Within r2SCAN with the coupling to phonons, yttrium dodecaboride (space group Fm3̄m) is found to have a γ (r2SCAN, with SOC correction if any) of 2.92 mJ/(mol K²). Hg₂Ge₂As₃P (space group C2) was studied in r2SCAN+rVV10, where its visible light transmittance of a film 10 nm thick equals 33 %, its plasmonic FOM (−Re ε/Im ε) at 633 nm equals 0.00, its optical reflectance for 633 nm light equals 44 %, its reflectance difference between polarizations at 633 nm equals 5 points and its color coordinate difference a* − b* equals 7.6. Within r2SCAN+rVV10, Co₄InAs₃ (space group Imm2) is found to have an average volume per atom of 13.9 Å^3/atom. Within r²SCAN, Sc₃Cu₂Ga(101̄8) (space group P3̄m1) is found to have an electron work function of 3.50 eV. pyroxene-type BiGaO₃ was studied in DD-r2SCANH with spin-orbit coupling, where its calculated Eg equals 3.59 eV. Nd₂CoN₃ (space group Immm) was studied in r²SCAN (remark: 4f moments left out), where its largest local moment equals 1.48 Bohr magnetons, its μ0M equals 0.29 T, its spin polarization ratio at the Fermi energy (absolute value) equals 71 % and its E(lowest non-FM order) − E(FM) equals 10 meV per magnetic atom. CuGa₅Se₄S₄ (space group P4̄2m) was studied in r2SCAN+rVV10, where its magnetic moment equals 0.00 μB per atom. Within r²SCAN, Ag₂Ga₂SeS₃ (space group C2) is found to have a density ρ of 4.93 g cm⁻³, a formation energy ΔEcp relative to the most competing phases of 3 meV per atom and a cohesive energy per atom of 3.45 eV/atom. La₄Zn₂O (space group I4/mmm) was studied in linear response in r2SCAN, where its electron-phonon coupling strength equals 0.25. KMgAs (space group P4/nmm) was studied in HSE06 with spin-orbit coupling, where its calculated Eg equals 1.92 eV. IrMoO₆ (space group P2₁/c) was studied in r²SCAN, where its heat of formation equals -1.27 eV/atom. ScTiRu₂ (space group Fm3̄m) was studied in r2SCAN, for the best-conducting or the mean polarisation (remark: above a zero of ε1 at 1.20 eV that is too damped to count), where its lowest plasmon resonance energy (max-conductivity or avg. polarization) equals 11.22 eV. D022 NbNi₃ was studied in isotropic Eliashberg theory in r2SCAN, where its isotropic Migdal–Eliashberg critical temperature equals 0.0 K. KLi2P (space group Pmmn) (temperature: 300) was studied in PBEsol, where its phonon contribution to the thermal conductivity along c at 300 K (Peierls–Boltzmann equation, GGA-PBEsol) equals 1.54 W/(m K). stannite Cu2HgGeTe4 (space group I-42m) (temperature: 900, bands: hse06, doping: 19) was studied in r2SCAN's bands fitted to HSE06's (with spin-orbit coupling), where its band gap Eg used in the calculation (HSE06 including spin–orbit interaction, overlap counted as negative) equals 0.23 eV. AgGe₂As₃ (space group Cc) was studied in r²SCAN, where its average volume per atom equals 23.9 Å^3/atom.